Within PBE, LuAP (space group R3c) (on the lattice of InAlO3) is found to have a lowest optical phonon at the zone centre (negative if imaginary) of 125.3 cm⁻¹, a mean electronic relative permittivity of 3.878, a long-wavelength refractive index (mean over directions) of 1.969 and a birefringence (extraordinary less ordinary index) of -0.023. Experiment gives unstrained LuAlO3 (Pnma) a refractive index of 1.94 (298 K, Ce-activated).